DFT results

Compound & Space group & Method & Elastic stiffness c33 [GPa] & Elastic stiffness c44 [GPa] & Elastic stiffness c66 [GPa] \\
\hline
rock-salt CaTe & Fm-3m & SCAN & 90.2 & 20.8 & 20.8 \\